Computed values

zincblende GeSi, Nb_Si, ordered model, charge -1, 2 unpaired electrons, no free-carrier scattering, 1e20 defects/cm³, 300 K, relaxation-time approximation by r²SCAN + T-matrix and Boltzmann transport (remark: this method missed its lab check on dopants that give free carriers; leaves out scattering by the defect's spin or reorientation; the real, disordered material conducts heat much less well) => phonon frequency at 50% thermal conductivity accumulation 1.4 THz, phonon MFP Λ at κ_cum/κL = 50% 670 nm
HfSiO4 glass, reaction Si-O + H2O → Si-OH + H-O of one molecule with one Si-O bond, mean over 3 typical bonds by rev-vdW-DF2 on r²SCAN+rVV10 geometries (remark: barely checked against measurements; a learned potential made the glass; probably about 0.2 eV too low, to judge by coupled cluster on molecules; the search is unsure in glasses with a metal; at some sites the attacked bond doesn't fully break) => energy of the transition state with respect to the separated reactants (free molecule and glass) 1.35 eV
iridium thermal ALD on the Ir(211) surface by alternating Ir(acac)(CO)2 and H2O pulses, doses: 10 Pa for 2 s then 100 Pa for 10 s, with 5 s purges, acac: acetylacetonate by a mean-field microkinetic model on rev-vdW-DF2 (worse than guessing on published processes) (remark: this model missed its lab check; every site acts as a step edge in the model; the precursor already loosens a ligand as it lands; the model has no sink for the precursor's carbon, so any that stays limits growth; no growth of Ir, with solid C favoured; that may be false, as this functional puts deposition too far uphill) => net per-cycle Ir growth at 100 °C 0.00 atoms/nm²
Cu (111), bare, reaction [C4H9S]* + Ru(tmm)(CO)3 → [C4H9S]Ru(tmm)(CO)2* + CO (Ru(tmm)(CO)3 = tricarbonyl(trimethylenemethane)ruthenium) at a full inhibitor layer of diethyl sulfide (bound by Et2S → C4H9S* + ½ H2; 2.7 per nm²), 1.48 nm² cell, gas at 10 Pa by transition-state theory on r²SCAN+rVV10 (remark: not checked against measurements; an unconfirmed saddle; the separated products may be too high; with estimated vibrations) => common logarithm of the net per-site reaction rate in s⁻¹ at 150 °C, competition from other reactions ignored -15.0, common logarithm of the net per-site reaction rate in s⁻¹ at 250 °C, competition from other reactions ignored -12.2, common logarithm of the net per-site reaction rate in s⁻¹ at 350 °C, competition from other reactions ignored -10.4
gas-phase dissociation Ta(NtBu)(OH)2 → Ta(OH)2 + NtBu by PBE0-D3(BJ)//ωB97X-D3(BJ) (remark: not checked against measurements; a ground state's spin is unsure) => BDE at 0 K 5.73 eV
rutile germanium dioxide (No. 136), Zn_Ge, in its lowest form at each charge by HSE (remark: the supercell may bias an open shell's anisotropy; not checked against measurements) => lowest principal elastic dipole moment at charge -1 and EF = Ev (positive sign: defect expands the lattice) 5.1 eV, second-largest principal value of the elastic dipole tensor Pij at q = -1 with the Fermi level at the valence band edge (positive sign for expansion) 6.9 eV, maximum eigenvalue of the elastic dipole tensor Pij for q = -1 and EF = E_VBM (positive = expansive) 13.1 eV
gas-phase dissociation HfCl(OEt) → HfCl + OEt by CCSD(T)//ωB97X-D3(BJ) (remark: not checked against measurements; the spin-orbit correction may lower a closed shell slightly too much; a structure keeps a stray imaginary mode) => BDE at 0 K 5.47 eV
gas-phase reaction AlHBr2 → AlBr + HBr by optB88-vdW//PBE0-D3(BJ) (remark: the same calculation in ωB97M-V missed its lab check on main-group barriers) => activation enthalpy of an individual reaction step at 298 K 226.4 kJ/mol